First-principles data

Calculations on a (1 0 1)-oriented URbO<sub>3</sub>Cl surface in #11 (outermost layer Cl (out of UCl), subsurface O, U (out of UCl) and O, from the bulk band edges) with HSE06 yield a CBM depth below vacuum of 4.64 eV.